Simulation summary

We ran DFT (r2SCAN) on ordered Ba0.5Sr0.5Ga (space group #38) and found that its absolute value of eQV_zz/h at the strontium nucleus is 17.5 MHz and its highest zero-field quadrupole resonance frequency of the Sr nuclei is 2.92 MHz.

We ran r2SCAN+rVV10 on rubidium gold uranium telluride (Rb2Au2UTe4) (space group #12) and found that its largest local spin moment inside an integration sphere is 2.29 Bohr magnetons.